AlGa₃Hg₂Se₄ (space group Cm) by r2SCAN → ε∞ (isotropic average) 6.624, isotropically averaged refractive index n(λ → ∞) 2.574
BaGa2Te4 (space group P4/nbm) by r2SCAN → conduction-band effective mass 0.25 m_0
N₂NaTa (space group I4̄2d) by PET-MAD-S 1.6+D3(BJ) (machine-learned potential) (remark: without LO-TO splitting) → highest optical phonon frequency at Γ 874 cm^-1
MgBeSbH (space group P3m1) by PBEsol → average volume per atom 15.2 Å^3/atom
O₂SiSnSr₆ (space group Fm3̄m) by r2SCAN → average volume per atom 26.5 Å^3/atom
β-Ge₂Mo, -3.6% uniaxial strain along [100] by HSE06 → DOS near EF (about ±0.2 eV) 0.099 states/eV per atom, energy relative to the unstrained structure 20.80 meV per atom, uniaxial tensile stress (negative in compression) -12.57 GPa
AlGa₂NP₂ (space group I4̄m2) by PET-OMAD-S+D3(BJ) (machine-learned potential) (remark: without LO-TO splitting) → highest optical phonon frequency at Γ 522 cm^-1
Co₅NbTi₄ (space group P4/mmm), at 4.5 GPa by LDA → DOS near EF (about ±0.2 eV) 1.391 states/eV per atom, maximum spin magnetic moment on a single atom 0.000 Bohr magnetons
Al₂CoPt₂RuTi₂ (space group C222) by rSCAN (remark: doubtful: it includes the strain energy of another functional's geometry) → E_form -0.90 eV atom⁻¹
As₂SSc₃ (space group P3̄m1) by r2SCAN → out-of-plane (c-axis) ρλ product 20.40 10⁻¹⁶ Ω m²
SrPbSSe (space group R3m) by MN12-SX → theoretical direct gap Eg,dir 2.483 eV
AuBiCa₂ (space group Fm3̄m) by PBEsol → average volume per atom 26.3 Å^3/atom